Computed values

## RhH(CO)4* → Rh(CO)4* + H* on Rh(111)
harmonic transition-state theory on r²SCAN+rVV10//rev-vdW-DF2 results
remark: the same calculation in rev-vdW-DF2 missed its lab check on barriers; a bond is so stretched that an adsorbate may be little more than its pieces; it probably has a faster way to split; the slab's lower magnetic state isn't used
log10 of the forward rate constant in s⁻¹ (200 °C): 12.6
log10 of the forward rate constant in s⁻¹ (300 °C): 12.7
log10 of the forward rate constant in s⁻¹ (400 °C): 12.8